Crystal	Case	Functional	Remark	Harmonic vibrational wavenumber ν̃ [1/cm]
α-cristobalite SiO2(101) with a single-silanol density of 4.9 nm⁻²	gain peak (mostly the Hf-H stretch of HfH bonded to four O) in the infrared difference spectrum (after less before, reacting groups only, field normal to the surface, 20 cm-1 line width) of the step O-Hf(OMe)3* → O-HfH(OMe)2* + H2C=O (earlier: Hf(OMe)4 monomer binds at O-H and loses OMe as MeOH), A_cell = 1.6 nm²	r²SCAN+rVV10	such values missed their lab check in r2SCAN+rVV10; the product may have lower forms	1726